{"compound": "Nb2Mo3", "space_group": "I4/mmm, tetragonal", "method": "r2SCAN", "average DOS within approximately ±0.2 eV of the Fermi level [states/eV per atom]": 0.524}